Calculated properties

LaCl3(10-10) surface, reaction La* + 3 Cl* + Hdmae(g) → La vacancy + LaCl2(dmae)(g) + HCl(g) (dmae = 2-dimethylaminoethoxide) at a top La atom (originally bonded to 8 Cl), simulation cell with a 1.96 nm² cross-section parallel to the surface / RPBE//r2SCAN+rVV10 (remark: r2SCAN+rVV10 missed its lab check on which materials etch) / energy of the overall reaction per atom removed 2.21 eV
amorphous Si3N4 with 4.3 F and 4.3 NH per nm², etch step (*N)2(*NH)SiF + HF(g) + NH3(g) → (*N)2SiF2···*NH2 + NH3(g) (HF adding across the Si-N back bond (to *NH), with NH3 as the proton's relay), at the Si that starts bonded to F at 1.59, N at 1.69, N at 1.80 and N at 1.84 Å, 1.16 nm² cell / rev-vdW-DF2//r2SCAN+rVV10 (remark: r2SCAN+rVV10 missed its lab check on barriers; its edge-sharing tetrahedra may be unusually reactive; one patch of a glass that a learned potential made; one site of one small amorphous model; other bonds change too; the surface is metastable, as it has a lower form) / activation energy from the adsorbed state 0.51 eV / transition-state energy minus the sum of the isolated reactant energies -0.88 eV / E(TS) − E(adsorbed products) 2.47 eV / overall activation energy (maximum energy rise from any state to any later state, desorption included) 0.68 eV
sapphire (Al2O3), Cl_O-Si_Al pair, charge +1, spin 1/2, about C1 symmetry, nucleus: Al with 5 O at 1.78 to 2.01 Å and 1 Cl at 2.12 Å, 4.1 Å from the atom with the most spin / PBEsol on HSE06 geometries (remark: this charge is never the stable one) / quadrupole coupling constant C_Q(²⁷Al) -5.33 MHz / site spin magnetisation (Voronoi-cell integration) 0.011 electrons
reaction Ti(N(CH3)2)3(Cp)* → Ti(CH3NCH2)(N(CH3)2)2(Cp)* + H* on Si-terminated C54-TiSi2(111) precovered with 4.4 I per nm², 1.82 nm² of surface per periodic cell / rev-vdW-DF2 / C-H separation at the saddle point for the dissociating bond 1.59 Å / modulus of the imaginary harmonic frequency of the transition structure on a rigid slab 512 cm-1 / net Bader charge of the adsorbate at the transition state 0.10 e / change in forward activation energy on including zero-point energy -0.09 eV
bare monoclinic WO3(001), reaction TiCl4 → TiCl3* + Cl* (dissociative adsorption), cell cross-section 1.08 nm² parallel to the surface / HSE06-D3(BJ)//r2SCAN+rVV10 (remark: not checked against measurements) / adsorption energy before reaction (negative if bound) -1.08 eV / reaction energy relative to the separated reactants -0.68 eV / product energy referenced to the separated reactants, at the energetically preferred site found -0.56 eV
HfO4Zr [No. 7], Ga_Hf-Ta_Hf pair, polar orthorhombic phase, Hf and Zr in alternate (001) planes, charge +1, spin 1/2, about C1 symmetry, nucleus: Ta with 7 O at 1.92 to 2.27 Å, part of the defect, 4.22 Å from the atom with the most spin / HSE06 (remark: transition-metal guests' couplings missed their lab check; a lower, rearranged state exists; the PAW potential made test molecules' isotropic parts too large; the isotropic part lacks core polarization; in a test radical the isotropic part was over 25% off the all-electron value) / ¹⁸¹Ta hyperfine matrix eigenvalue with the smallest absolute value -0.16 MHz / ¹⁸¹Ta hyperfine matrix eigenvalue with the middle absolute value -0.36 MHz / largest-magnitude principal value of A(¹⁸¹Ta) 0.92 MHz
Ni in place of Ru at the RuAl(110) / TiN(111) (N-terminated) coincidence interface, most stable site, solute coverage 1 atom per 1.64 nm², 13:21 coincidence cell, 11.3° rotation, TiN strained 1.7% and -1.2% / r²SCAN (remark: an idealized interface, with no sites tried inside the TiN) / closest Ni-N separation at the solute atom 1.91 Å / closest Ni-Al separation at the solute atom 2.47 Å / Bader charge of the Ni solute -0.75 e / Voronoi volume V_V of solute Ni 11.9 Å^3
atomic O adsorbed on Mo(321) precovered with 7.8 O per nm², 1.67 nm² cell / rev-vdW-DF2 (remark: this method missed its lab check on clean surfaces; the layer rearranges into a higher form than its reference, and a lower one may exist; the clean surface's cell may differ in width) / change in adsorption energy relative to the clean surface (positive = weaker binding) 0.35 eV
amorphous ternary oxide containing indium and gallium in a mole ratio of 1 to 5, O atom (neighbours Ga at 1.81 Å (which has 4 O), Ga at 1.82 Å (4 O)), non-defective cell, melt-quench realization 8, spectrum broadened by 1 eV, photon energies calibrated using the experimental ZnO peak / r2SCAN with a full core hole (remark: such values missed their lab check; a learned potential made the glass) / O K-edge absorption onset at a cross section of 0.25 Mb 531.84 eV / E_centroid (O K-edge XAS, 528–548 eV) 538.93 eV / energy position of peak 1 of 4 in the O K-edge X-ray absorption near-edge structure 534.1 eV / hν at the 2nd of 4 O K-edge absorption maxima 536.5 eV / O K-edge XAS peak energy E_peak (3rd of 4) 541.3 eV / energy position of peak 4 of 4 in the O K-edge X-ray absorption near-edge structure 544.6 eV
α-cristobalite SiO2(101) with 4.9 NH2 per nm², etch step (*O)3Si(NH2) + HF(g) + H2O(g) → (*O)3SiF + H2O(g) + NH3(g) (HF replacing NH2, with H2O as the proton's relay), 1.63 nm² cell / HSE06-D3(BJ)//r2SCAN+rVV10 (remark: the surface is metastable, as it has a lower form) / calculated electronic band gap of the thin slab prior to the step, with surface states included 6.05 eV / highest occupied level of the slab relative to the vacuum level before reaction -6.70 eV / energy of the lowest unoccupied state of the initial slab, referenced to vacuum -0.64 eV / calculated E_g (thin slab with surface states, after the step, any gaseous product desorbed) 5.86 eV / highest occupied energy level of the slab relative to vacuum after the reaction step and removal of any gaseous product -6.61 eV / E_LUMO of the reacted slab (E_vac = 0, any gas product removed) -0.75 eV
amorphous In2O3, O atom (bonded to 4 In; 3.18 Å from the defect) at interstitial H (charge +1; as a hydroxyl; nearest metals In at 2.6 Å, In at 2.7 Å, In at 2.7 Å, In at 2.9 Å and In at 2.9 Å) / r²SCAN (remark: such values missed their lab check; a learned potential made the glass) / oxygen-17 quadrupolar coupling C_Q 1.60 MHz / EFG asymmetry parameter η 0.52
an N vacancy near the interface of SiO2 on Si3N4 (model 2), 6.3 Å into the amorphous Si3N4 from interface 2, at a site bonded to 3 Si / TASK (remark: one site in one model; its rebonding leaves an atom further out short of a bond; the same calculation in HSE06 missed its lab check) / effective correlation energy U_eff at charge state +2 1.10 eV
amorphous ternary oxide containing gallium and zinc in a mole ratio of 1 to 2, Zn atom (with a share of the trapped electrons; neighbours O at 1.97, 2.00 and 2.03 Å; nearest metal Ga at 2.37 Å; 2.61 Å from the defect) at interstitial H (charge -1; as a hydroxyl; nearest metals Zn at 2.4 Å, Zn at 2.5 Å, Zn at 2.6 Å, Zn at 2.6 Å and Ga at 3.2 Å) / r2SCAN ΔSCF (remark: not checked against measurements; a learned potential made the glass; metals trap two of the electrons, and in HSE06 such forms are almost never as stable as charge +1; includes a lasting rearrangement of the glass; without the cell's charged background, about 0.2 eV higher per unit of positive charge) / Zn 2p binding energy relative to the average for zinc in the defect-free film -0.38 eV
reaction Ir(EtCp)(cod)* + O* → Ir(cyclo[CCH2CH2CHCHCH2CH2CH])(EtCp)* + OH* on Ir(211), cod: 1,5-cyclooctadiene / RPBE//rev-vdW-DF2 (remark: this method puts whole depositions too far uphill; an adsorbate's ring lies on the surface, and has nearly left its metal) / Δ_rE for separately adsorbed species -1.52 eV
oxygen vacancy with 2 added fluorine atoms near the interface of SiO2 deposited on 4H-SiC(11-20), a-SiO2 side of interface 1, d = 0.6 Å / r²SCAN (remark: one site in one model; includes a wider rearrangement of the stack; its rebonding leaves an atom further out short of a bond; not checked against measurements) / energy released on binding 2 free F atoms at constant charge +1 8.45 eV
cubic O3Y2, Ge_Y-Ge_Y pair, charge -1, spin 1/2, on the Y site with 6 O at a mean 2.28 Å and the Y site with 6 O at a mean 2.28 Å, about C1 symmetry, nucleus: Y with 6 O at 2.22 to 2.32 Å, 3.83 Å from the atom with the most spin / HSE06 (remark: this charge is never the stable one; the isotropic part lacks core polarization) / smallest-magnitude principal value of the ⁸⁹Y hyperfine tensor -9.47 MHz / yttrium-89 principal hyperfine coupling of intermediate magnitude -9.56 MHz / largest-magnitude principal value of the ⁸⁹Y hyperfine tensor -13.0 MHz
SiC [F-43m], Nb on Si's site at the Si core of the 30° Shockley partial, Burgers vector 1/6⟨112⟩, line along ⟨110⟩, glide plane (111), core structure: glide set, with its core atoms paired along the line, one defect per 12.3 Å of line / HSE06 on r2SCAN geometries (remark: not checked against measurements) / ground-state charge of the core-segregated defect with E_F at the middle of the band gap 1 e / equilibrium charge state q in the bulk for E_F = E_VBM + E_g/2 1 e / (+1/0) transition level above the bulk valence band maximum for the defect at the dislocation core 1.78 eV
ZB AsGa, B_Ga-Cu_Ga pair, charge 0, atom: B with 4 As at 2.13 to 2.18 Å, part of the defect / PBEsol ΔSCF on r2SCAN geometries (remark: such values missed their lab check, which had only other elements; the ground state's spin is unsure; one k-point can split like atoms by about 0.3 eV; less sure, as charge may have moved towards the hole) / B 1s binding energy minus that of boron substituting for gallium in charge state 0 -0.21 eV
reaction Al(N(CH3)2)3* → Al(N(CH3)2)2* + N(CH3)2* on Al/Sc-terminated Al3Sc(111) precovered with 2.0 Me-amd per nm², 2.03 nm² cell, Me-amd: N,N'-dimethylacetamidinate / harmonic transition-state theory on RPBE//rev-vdW-DF2 (remark: may be too fast, as any rise to the separated fragments isn't counted; the reactant is unbound in this method, so this means little) / lg(k_fwd/s⁻¹) at 200 °C 5.2 / lg(k_fwd/s⁻¹) at 300 °C 6.6 / lg(k_fwd/s⁻¹) at 400 °C 7.6
amorphous ternary oxide containing indium and gallium in a mole ratio of 1 to 2, Ga atom (bonded to 4 O; 3.10 Å from the defect) at an O vacancy (charge +2; the missing O was bonded to 3 Ga; nearest metals Ga at 2.2 Å, Ga at 2.6 Å, Ga at 2.6 Å, Ga at 3.1 Å and Ga at 3.2 Å) / LAK on r2SCAN geometries (remark: such values missed their lab check; a learned potential made the glass; includes a lasting rearrangement of the glass) / ⁷¹Ga quadrupole coupling C_Q (eQV_zz/h) 27.1 MHz
sixth transition state in the aqueous cleavage of the Si-N bond of Si(NH2)2(OH)-NHSiH3 (a cluster model of silicon nitride) by acid hydrolysis with H3O⁺, 6 further explicit waters, etchant at 1 mol/L, associative path; at this point: Si-N breaks / ωB97M-V/SMD//B3LYP-D4 / Si-N Wiberg bond order (bond to the leaving group) 0.22 / charge of the central Si in Knizia's intrinsic atomic orbital scheme 1.80 e / IAO charge on the leaving N -0.97 e
Si(110) slab with H atoms on the remaining surface sites, band of the antisymmetric Ga-Cl stretch of Cl bonded to Ga (one mode per cell) at the reacting site after the step GaCl3(g) → GaCl2* + Cl* (at two bonded surface atoms (bare Si and bare Si)), cell covering 1.3 square nanometres / PBEsol (remark: the product may have lower forms) / vibrational frequency in the harmonic approximation 399 cm-1
amorphous phase of Rh35Ta65, prepared by melt quenching, static atoms / PBEsol + Kubo-Greenwood (remark: the same calculation in r2SCAN missed its lab check on glasses; a learned potential made the glass) / residual electrical resistivity ρ_res 134 μΩ·cm
vapor-phase conversion of YCl3 and CH3 into YCl2 and CH3Cl by an abstraction mechanism / transition-state theory with Eckart tunneling on CCSD(T)//ωB97X-D3(BJ) (remark: not checked against measurements; a large T1 diagnostic; its basis overbinds saddles with such heavy atoms, so the barrier is probably too low) / log₁₀ of the second-order rate constant (cm³ molecule⁻¹ s⁻¹) in the infinite-pressure limit at 100 °C -33.1 / log₁₀ of the second-order rate constant (cm³ molecule⁻¹ s⁻¹) in the infinite-pressure limit at 200 °C -28.5 / log₁₀ of the second-order rate constant (cm³ molecule⁻¹ s⁻¹) in the infinite-pressure limit at 300 °C -25.7 / log₁₀ of the second-order rate constant (cm³ molecule⁻¹ s⁻¹) in the infinite-pressure limit at 400 °C -23.7
wurtzite AlN with 12.5% Sr and 12.5% Sn on the cation sublattice, unstressed, one Al36Sr6Sn6N48 SQS, uniform polarity inversion across the flat-layer hexagonal state / r2SCAN+rVV10 / volume per cation site at the transition state 22.96 Å^3 / c/a ratio at the transition state 1.242 / calculated band gap E_g (at the transition state) 1.8 eV
amorphous ternary oxide containing indium and gallium in a mole ratio of 3 to 1, 54 In atoms, sample 7, generated by quenching, no defect introduced / HSE06 on r2SCAN geometries (remark: such values missed their lab check, which had only other elements; a learned potential made the glass) / site-averaged absolute value of C_Q for ¹¹⁵In (all In sites) 227 MHz / average absolute ¹¹⁵In NQCC (C_Q) across the 3 sites bonded to 4 O atoms 290 MHz / average absolute ¹¹⁵In NQCC (C_Q) across the 16 sites bonded to 5 O atoms 226 MHz / average absolute ¹¹⁵In NQCC (C_Q) across the 32 sites bonded to 6 O atoms 225 MHz / average absolute ¹¹⁵In NQCC (C_Q) across the 3 sites bonded to 7 O atoms 189 MHz
hexagonal GaN, Be_Ga-Be_Ga pair, charge -1, spin 1/2, about Cs symmetry, nucleus: Ga with 4 N at 1.95 Å, 5.13 Å from the atom with the most spin / HSE06 (remark: the isotropic part lacks core polarization) / principal value of A(⁶⁹Ga) closest to zero 1.24 MHz / ⁶⁹Ga A-tensor eigenvalue of intermediate magnitude 1.33 MHz / largest-magnitude principal value of the ⁶⁹Ga hyperfine tensor 5.09 MHz
inward diffusion of N at the Al-terminated Al3Ta(110) surface, 1.4 N atoms/nm², from its most stable site up to 2.15 Å deep to that 2.15 to 5 Å deep / rev-vdW-DF2 + harmonic transition-state theory (remark: not checked against measurements) / lg(k/s⁻¹) at 200 °C -0.7 / lg(k/s⁻¹) at 300 °C 1.7 / lg(k/s⁻¹) at 400 °C 3.3
Ga2O3 in the amorphous phase, O atom (bonded to 3 Ga; to 2 Ga without the defect; 3.02 Å from the defect) at interstitial H (charge +1; as a hydroxyl; nearest metals Ga at 2.4 Å, Ga at 2.5 Å, Ga at 2.8 Å, Ga at 3.0 Å and Ga at 3.1 Å) / r²SCAN (remark: such values missed their lab check; a learned potential made the glass; includes a lasting rearrangement of the glass) / oxygen-17 quadrupolar coupling C_Q 5.77 MHz / EFG asymmetry parameter η 0.49
amorphous InGaZnO_x (In/Ga/Zn molar ratio 5/1/6), In atom (bonded to 5 O; 3.16 Å from the defect) at interstitial H (charge +1; as a hydroxyl; nearest metals Ga at 2.4 Å, In at 2.6 Å, Zn at 2.9 Å, In at 3.1 Å and In at 3.2 Å) / r²SCAN (remark: not checked against measurements; a learned potential made the glass; without the cell's charged background, about 0.2 eV higher per unit of positive charge; with the core hole its sign may differ) / initial-state chemical shift of the In 1s binding energy from its mean in the defect-free film 0.31 eV / initial-state chemical shift of the In 1s XPS binding energy from the same atom's defect-free value -0.03 eV
BN [No. 216], Be_B-v_B pair, lowest-energy structure on the migration pathway / PBEsol (remark: the pair may not be bound; not checked against measurements) / lowest principal value of the force dipole tensor at defect charge q = -4, Fermi level at the top of the valence band (positive when it dilates the crystal) 16.5 eV / intermediate principal double-force moment of the defect (elastic dipole, positive = expansive), charge -4, Fermi level at the top of the valence band 16.8 eV / largest principal value of the elastic dipole tensor in charge state -4 with the Fermi level at the VBM (positive for lattice expansion) 17.0 eV
reaction chd* → cyclo[CH2CHCHCHCHCH]* + H* on Rh(111) precovered with 1.9 (MeCp) per nm², 1.57 nm² cell, chd: 1,3-cyclohexadiene / harmonic transition-state theory on rev-vdW-DF2 (remark: this method missed its lab check on clean surfaces' barriers; any barrier to entering the layer is left out; the saddle is mainly another motion than the bond's breaking; may be too fast, as any rise to the separated fragments isn't counted) / log10(s_r) at 300 °C, with s_r the reactive sticking coefficient without blocking by the layer 0.0